DFT results

1. strontium gold phosphide SrAuP (P213), (001) face, 6.5 Å slab: r2SCAN+SOC (remark: doubtful: it includes the strain energy of another functional's geometry) surface energy 0.8 J/m2